Computed values

When Au on Hf's site in monoclinic HfO2 [P21/c] (charge +1) is calculated with r2SCAN (remark: such values missed their lab check, which had only other elements), the initial-state Hf 4f core-level shift ΔE_B with respect to the perfect crystal for the atom at 3.2 Å from the defect centre is 0.28 eV, the initial-state chemical shift of the hafnium 4f binding energy, referenced to the perfect host, for the atom with the 3rd highest value among 3 distinct kinds located 3.4 Å from the centre of the defect is 0.19 eV, the initial-state Hf 4f core-level binding energy shift relative to the pristine crystal for an atom 3.4 Å from the defect center (2nd highest value among 3 inequivalent site types at that distance) is 0.25 eV, the initial-state Hf 4f core-level binding-energy shift relative to the perfect crystal (single atom 3.4 Å from the defect center, highest value among 3 inequivalent sites at that distance) is 0.33 eV, the initial-state Hf 4f BE shift vs. pristine bulk (one atom at 3.6 Å from the defect center, lower-valued of 2 distinct environments there) is -0.03 eV and the Hf 4f BE shift vs. defect-free bulk in the initial-state approximation (single atom 3.6 Å from the defect centre, higher-valued of 2 environments at this distance) is 0.06 eV.